DFT results

According to DFT-HSE06, MnTe in Cmc21 (+1.6% uniaxial strain along [100]) has an ω_max(Γ) of the simulation cell of 188.2 cm⁻¹, a maximum local spin moment of 4.621 μB, a strain energy Es of 0.924 meV per atom and an axial stress under uniaxial loading (tensile positive) of 0.573 GPa. Experiment gives unstrained MnTe (NiAs type, P63/mmc) an ordered moment of 5 μB (for Mn).

At the DFT-HSE06 level, Hf₂In₂N in R3̄m shows a density of states within about 0.2 eV of the Fermi energy of 0.300 states/eV per atom.

At the DFT-HSE06 level, MgPdCuGa in F4̄3m shows a c44 of 66.45 GPa and a Poisson's ratio from the Hill-averaged bulk and shear moduli of 0.346.

According to DFT-r2SCAN, CdSi in Pnma (on the lattice of MgSi) has an average nearest-neighbor distance ⟨dNN⟩ of 2.473 Å and a mean bond length between the Cd site and its 6 nearest neighbours of 2.873 Å.

According to r²SCAN+rVV10, AgAlSnTe₄ in I4̄ has a ΔHf of -0.3 eV per atom.

According to MS0, IrNiCu in I4mm (P = 5 GPa) has an average volume per atom of 12 Å^3/atom.

According to DFT-HSE06, AlNb2Mo3 in P2/m has a theoretical Eg of 0.0 eV.

According to DFT-r2SCAN, In₄BSb₅ in Imm2 ((001) in-plane biaxial strain of +0.5%) has an average volume per atom of 31 Å^3/atom.